Simulation summary

With B2GP-PLYP-D3(BJ)//ωB97X-D3(BJ), we obtain for the gas-phase dissociative ionization e⁻ + SnMe(NMe2)3 → Sn(NMe2)3⁺ + CH3 + 2 e⁻ (remark: not checked against measurements) a thermochemical threshold energy at 0 K of 8.82 eV. With ωB97M-V//ωB97X-D3(BJ), we obtain for the gas-phase dissociative ionization e⁻ + SnMeF → SnMe + F⁺ + 2 e⁻ (remark: not checked against measurements) a thermochemical threshold energy at 0 K of 22.51 eV. With PBE0-D3(BJ)//ωB97X-D3(BJ), we obtain for the gas-phase dissociative electron attachment e⁻ + InMe2(NHMe) → InMe2⁻ + NHMe (remark: not checked against measurements) a thermochemical threshold energy at 0 K of 1.63 eV. Calculations on the gas-phase reaction e + AlCl2 → AlCl + Cl⁺ + 2e with CCSD(T)//ωB97X-D3(BJ) (remark: not checked against measurements) yield a thermochemical threshold energy at 0 K of 15.85 eV. With CCSD(T)//ωB97X-D3(BJ), we obtain for the gas-phase ion-pair formation e⁻ + Zr(vinyl)Cl3 → ZrCl3⁻ + C2H3⁺ + e⁻ (remark: not checked against measurements; a ground state's spin is unsure) a thermochemical threshold energy at 0 K of 10.57 eV. Calculations on the gas-phase dissociative electron attachment e⁻ + RhCp(NMe3) → Rh(NMe3) + Cp⁻ with PBE0-D3(BJ)//ωB97X-D3(BJ) (remark: not checked against measurements) yield a thermochemical threshold energy at 0 K of 1.72 eV. With PBE0-D3(BJ)//ωB97X-D3(BJ), we obtain for the gas-phase ion-pair formation e⁻ + SnCl3(SMe) → SnCl3⁻ + SMe⁺ + e⁻ (remark: not checked against measurements) a thermochemical threshold energy at 0 K of 7.79 eV. With ωB97M-V//ωB97X-D3(BJ), we obtain for the gas-phase dissociative electron attachment e⁻ + SiF3(NEt2) → SiF3⁻ + NEt2 (remark: not checked against measurements) a thermochemical threshold energy at 0 K of 2.02 eV.